| Compound | Space group | Case | Theory | Remark | Result |
|---|---|---|---|---|---|
| Fe5NiGa2 intermetallic | #139 | (100) in-plane biaxial strain of -1% | CHGNet 0.3.0 (machine-learned potential) | - | strain energy 1.480 meV per atom; mean biaxial stress (tension positive) -2.092 GPa |
| NaSr2AcTe2Se2 | #10 | +1% [010] uniaxial strain | GGA-PBEsol | - | strain energy 0.579 meV per atom; σ (uniaxial, tension positive) 0.569 GPa |
| RbHS | P21/m | -0.75% biaxial strain in the (010) plane | DFT-LDA | - | strain energy 0.244 meV per atom; mean biaxial stress (tension positive) -0.202 GPa |
| rock-salt BaO | Fm-3m | +1% biaxial strain in the (110) plane, other dimensions held | DFT-LDA | - | strain energy 2.448 meV per atom; mean biaxial stress (tension positive) 1.875 GPa |
| Sn3O4 (tritin tetraoxide) | #14 | +2% strain along [001], no Poisson relaxation | rVV10 | - | strain energy 2.409 meV per atom; σ (uniaxial, tension positive) 2.205 GPa |
| MgZn4SSe4 | #119 | +2% strain along [001], no Poisson relaxation | r²SCAN | - | strain energy 2.471 meV per atom; σ (uniaxial, tension positive) 1.726 GPa |
| MgTe (magnesium telluride) | #160 | (0001) in-plane biaxial strain of +0.5% | GGA-PBEsol | - | strain energy 0.307 meV per atom; mean biaxial stress (tension positive) 0.294 GPa |
| Ga3AlP2As2 | P3m1 | +0.8% uniaxial strain along [1-100] | r²SCAN | - | strain energy 0.578 meV per atom; σ (uniaxial, tension positive) 1.075 GPa |
| half-Heusler NbRuSb | #216 | (001) in-plane biaxial strain of -2.4% | r²SCAN | - | strain energy 21.54 meV per atom; mean biaxial stress (tension positive) -7.324 GPa |
| TiAs2S6 | #146 | (0001) in-plane biaxial strain of +1.5% | rVV10 | - | strain energy 2.483 meV per atom; mean biaxial stress (tension positive) 1.069 GPa |
| In4As2NP | #8 | +2% [001] uniaxial strain | HSE | - | strain energy 2.078 meV per atom; σ (uniaxial, tension positive) 1.575 GPa |
| beta-cobalt monoaluminide | - | (111) in-plane biaxial strain of +3% | EAM (force field) | - | strain energy 15.69 meV per atom; mean biaxial stress (tension positive) 5.829 GPa |
| vanadium iron fluoride VFeF6 | #148 | (0001) in-plane biaxial strain of +1% | r²SCAN | doubtful: the reference from which the result counts may be unsound | strain energy -27.64 meV per atom |
| cadmium zinc telluride CdZn3Te4 | #115 | (001) in-plane biaxial strain of -0.8% | Stillinger-Weber (force field) | - | strain energy 0.840 meV per atom; mean biaxial stress (tension positive) -0.567 GPa |
| Al3AsSb2 | #119 | +1.5% [001] uniaxial strain | PET-OMat-S+D3(BJ) (machine-learned potential) | - | strain energy 1.011 meV per atom; σ (uniaxial, tension positive) 0.849 GPa |
| wurtzite GaAs | P63mc | -1% biaxial strain in the (11-20) plane | DFT-LDA | - | strain energy 2.292 meV per atom; mean biaxial stress (tension positive) -1.626 GPa |